Computed values

- fluorinated rutile GeO2(110), with 5.6 terminal F and 5.6 bridging F per nm², recoil ejection of Ge from the surface, outward kick perpendicular to the surface on the Ge atom (4 Ge-O plus 2 Ge-F surface bonds, 1.96 Å below the top atom), 1.07 nm² supercell at 0 K: r2SCAN molecular dynamics (remark: not checked against measurements; it passes close to another atom; from the kinematics of one elastic head-on hit from behind, so not a sputtering threshold) He ion energy at which the maximum energy transfer equals the threshold recoil energy 84.2 eV, Ne ion energy at which the maximum energy transfer equals the threshold recoil energy 24.5 eV, Ar ion energy at which the maximum energy transfer equals the threshold recoil energy 18.2 eV, Kr ion energy at which the maximum energy transfer equals the threshold recoil energy 16.8 eV, Xe ion energy at which the maximum energy transfer equals the threshold recoil energy 18.2 eV, minimum electron kinetic energy needed to reach the recoil threshold 397 keV
- (0001) surface of β-Si3N4 bearing 6.0 OH and 6.0 NH per nm², recoil ejection of H from the surface, T = 0 K, cell area A = 1.50 nm², outward recoil ⊥ surface, H bound to 1 surface N, height −0.69 Å relative to the topmost atom: r2SCAN molecular dynamics (remark: not checked against measurements; from the kinematics of one elastic head-on hit from behind, so not a sputtering threshold) He ion energy at which the maximum energy transfer equals the threshold recoil energy 8.19 eV, Ne ion energy at which the maximum energy transfer equals the threshold recoil energy 29.0 eV, Ar ion energy at which the maximum energy transfer equals the threshold recoil energy 54.8 eV, Kr ion energy at which the maximum energy transfer equals the threshold recoil energy 112 eV, Xe ion energy at which the maximum energy transfer equals the threshold recoil energy 174 eV, minimum electron kinetic energy needed to reach the recoil threshold 2.41 keV
- H-terminated Si0.5Ge0.5(100)-(2×1), one H per dimer atom, with F replacing H at 6.5 nm⁻², recoil ejection of Si from the surface, kick along the outward normal to the Si atom and not to its ligands, which has 3 Si-F and 1 Si-Ge bonds to the surface or its ligands and lies 0.98 Å below the highest atom, 1.22 nm² cell at 0 K: r2SCAN molecular dynamics (remark: not checked against measurements; may be off, as the trajectory didn't conserve energy well; it passes close to another atom; from the kinematics of one elastic head-on hit from behind, so not a sputtering threshold) He ion energy at which the maximum energy transfer equals the threshold recoil energy 12.4 eV, Ne ion energy at which the maximum energy transfer equals the threshold recoil energy 5.55 eV, Ar ion energy at which the maximum energy transfer equals the threshold recoil energy 5.57 eV, Kr ion energy at which the maximum energy transfer equals the threshold recoil energy 7.18 eV, Xe ion energy at which the maximum energy transfer equals the threshold recoil energy 9.30 eV, minimum electron kinetic energy needed to reach the recoil threshold 65.0 keV
- Si(100)-2×1 fully covered by Br-Si-Si-Br dimers, recoil ejection of Si from the surface, Si pushed directly away from the surface along its normal, 4 Si-Si bonds holding it, 3.31 Å beneath the uppermost atom, 1.18 nm² cell at 0 K: r2SCAN molecular dynamics (remark: this method missed its lab check on differences between elements' cohesive energies; it probably has to squeeze past another atom; a weaker kick sends it skimming sideways, and might free it in the end; from the kinematics of one elastic head-on hit from behind, so not a sputtering threshold) He ion energy at which the maximum energy transfer equals the threshold recoil energy 39.1 eV, Ne ion energy at which the maximum energy transfer equals the threshold recoil energy 17.5 eV, Ar ion energy at which the maximum energy transfer equals the threshold recoil energy 17.6 eV, Kr ion energy at which the maximum energy transfer equals the threshold recoil energy 22.7 eV, Xe ion energy at which the maximum energy transfer equals the threshold recoil energy 29.4 eV, minimum electron kinetic energy needed to reach the recoil threshold 185 keV
- hydroxylated monoclinic HfO2(-111), with 2.3 terminal OH and 2.3 bridging OH per nm², then modified (OH replaced by F: 4.6 per nm²), recoil ejection of Hf from the surface, kick along the outward normal to the Hf atom, which has 5 Hf-O and 2 Hf-F bonds to the surface and lies 1.19 Å below the highest atom, 1.31 nm² cell at 0 K: r2SCAN molecular dynamics (remark: not checked against measurements; may be off, as the trajectory didn't conserve energy well; it passes close to another atom; from the kinematics of one elastic head-on hit from behind, so not a sputtering threshold) He ion energy at which the maximum energy transfer equals the threshold recoil energy 264 eV, Ne ion energy at which the maximum energy transfer equals the threshold recoil energy 62.1 eV, Ar ion energy at which the maximum energy transfer equals the threshold recoil energy 37.9 eV, Kr ion energy at which the maximum energy transfer equals the threshold recoil energy 26.1 eV, Xe ion energy at which the maximum energy transfer equals the threshold recoil energy 23.2 eV, minimum electron kinetic energy needed to reach the recoil threshold 954 keV
- fluorinated monoclinic ZrO2(-111) surface with 18.0 F atoms per nm², recoil ejection of O from the surface, velocity given to the O atom at 25° from the outward normal, random unshadowed azimuth, O-Zr bonds to the surface: 3, 1.89 Å beneath the highest atom, 1.33 nm² cell, T = 0 K: r2SCAN molecular dynamics (remark: not checked against measurements; from the kinematics of one elastic head-on hit from behind, so not a sputtering threshold) He ion energy at which the maximum energy transfer equals the threshold recoil energy 17.4 eV, Ne ion energy at which the maximum energy transfer equals the threshold recoil energy 11.3 eV, Ar ion energy at which the maximum energy transfer equals the threshold recoil energy 13.6 eV, Kr ion energy at which the maximum energy transfer equals the threshold recoil energy 20.6 eV, Xe ion energy at which the maximum energy transfer equals the threshold recoil energy 28.7 eV, minimum electron kinetic energy needed to reach the recoil threshold 75.5 keV
- bixbyite-structure In2O3(111) carrying 3.4 bridging F per square nanometre after fluorination, recoil ejection of O from the surface, velocity given to the O atom at 25° from the outward normal, random unshadowed azimuth, O-In bonds to the surface: 3, 0.63 Å beneath the highest atom, 1.78 nm² cell, T = 0 K: r2SCAN molecular dynamics (remark: not checked against measurements; from the kinematics of one elastic head-on hit from behind, so not a sputtering threshold) He ion energy at which the maximum energy transfer equals the threshold recoil energy 11.7 eV, Ne ion energy at which the maximum energy transfer equals the threshold recoil energy 7.61 eV, Ar ion energy at which the maximum energy transfer equals the threshold recoil energy 9.19 eV, Kr ion energy at which the maximum energy transfer equals the threshold recoil energy 13.9 eV, Xe ion energy at which the maximum energy transfer equals the threshold recoil energy 19.4 eV, minimum electron kinetic energy needed to reach the recoil threshold 52.1 keV
- initially bare TiN(100), with N replaced by 3 F at 1.4 per nm², recoil ejection of Ti from the surface, outward kick perpendicular to the surface on the Ti atom (4 Ti-N plus 1 Ti-F surface bonds, 2.04 Å below the top atom), 0.71 nm² supercell at 0 K: r2SCAN molecular dynamics (remark: not checked against measurements; the free atom's calculated spin isn't the real one's; from the kinematics of one elastic head-on hit from behind, so not a sputtering threshold) He ion energy at which the maximum energy transfer equals the threshold recoil energy 31.6 eV, Ne ion energy at which the maximum energy transfer equals the threshold recoil energy 10.8 eV, Ar ion energy at which the maximum energy transfer equals the threshold recoil energy 9.07 eV, Kr ion energy at which the maximum energy transfer equals the threshold recoil energy 9.72 eV, Xe ion energy at which the maximum energy transfer equals the threshold recoil energy 11.5 eV, minimum electron kinetic energy needed to reach the recoil threshold 168 keV